Ta5Mo3N8 [Amm2] / DFT-PBEsol / ΔH$_{f}$ -0.92 eV per atom
ordered Zn$_{0.5}$Cd$_{0.5}$S$_{0.75}$Se$_{0.25}$ [P4/mmm] / MACE-MPA-0 (machine-learned potential) / ΔH$_{f}$ -0.44 eV per atom
Ni$_{2}$PdSn$_{2}$ [P3m1] / DFT-PBEsol / ΔH$_{f}$ -0.37 eV per atom
GaAlNBi [Pmn21] / r²SCAN+rVV10 / ΔH$_{f}$ -0.20 eV per atom
ordered Mg$_{0.25}$Hg$_{0.75}$S [R3m] / DFT-r2SCAN / ΔH$_{f}$ -0.55 eV per atom
CdHg$_{2}$S$_{2}$Se [R3m] / DFT-PBEsol / ΔH$_{f}$ -0.30 eV per atom
PdTiNi$_{2}$Ge$_{2}$ [P$\bar{6}$m2] / DFT-HSE06 / ΔH$_{f}$ -0.28 eV per atom
ordered PbSnSe$_{1.5}$Te$_{0.5}$ [P4mm] / DFT-r2SCAN / ΔH$_{f}$ -0.47 eV per atom